amorphous-phase In2O3, O atom (neighbours In at 2.11 Å (which has 5 O), In at 2.19 Å (6 O), In at 2.31 Å (6 O), In at 2.34 Å (6 O), In at 2.62 Å (6 O); 2.44 Å from the defect) at an O vacancy (charge +2; the missing O was bonded to 3 In; nearest metals In at 2.2 Å, In at 2.3 Å, In at 2.4 Å, In at 3.1 Å and In at 3.2 Å) by HSE06 ΔSCF on r2SCAN geometries (remark: not checked against measurements; a learned potential made the glass; without the cell's charged background, about 0.2 eV higher per unit of positive charge) => ΔBE(O 1s) relative to the O mean in the defect-free film 0.41 eV
P at the Rh/SiO2 coincidence phase boundary, (111) plane of Rh against the O-terminated (0001) plane of α-quartz SiO2, solute substitution for Rh at a distance of 0.4 Å from the interface plane, one solute per 0.81 nm², 13:4 surface-cell coincidence, 13.9° rotation, strain on SiO2 -1.5% and -1.5% by r2SCAN meta-GGA (remark: not checked against measurements; an idealized interface, with no sites tried inside the SiO2; a lower, rearranged form isn't counted; may depend strongly on the coverage) => segregation energy from substitutional solution in bulk rhodium (negative when the solute is bound) -1.42 eV
amorphous oxide of In and Ga in the atomic ratio 1:2, O atom (neighbours Ga at 1.83 Å (which has 4 O), Ga at 1.85 Å (4 O), In at 2.53 Å (6 O); 2.79 Å from the defect) at an O vacancy (charge +2; the missing O was bonded to 1 In and 3 Ga; nearest metals Ga at 1.8 Å, Ga at 2.3 Å, In at 2.8 Å, Ga at 3.2 Å and Ga at 3.5 Å) by r2SCAN with a full core hole (remark: such values missed their lab check; a learned potential made the glass) => O K-edge XAS onset shift vs. the same atom in the defect-free structure -0.24 eV, O K-edge XAS centroid shift vs. the same atom in the defect-free structure -0.05 eV
intermediate minimum on the reaction profile for Zr–O scission by the F⁻ anion in the water-solvated ZrO2 model cluster Zr(OH)3-OZr(OH)3, no further explicit waters, etchant at 1 mol/L, a path on which the metal first binds the new group; at this point: with the bond whole and a new group other than water on the metal by B3LYP-D4/C-PCM => Zr(central)–O(leaving) bond length 2.008 Å, Zr-F bond length (entering group) 2.042 Å, entering group–reaction centre–leaving group bond angle 94 deg